According to LDA, Hf5Se7Te3 (P3m1) has an electronic DOS in a window of about ±0.4 eV centered on the Fermi energy of 0.233 states/eV per atom.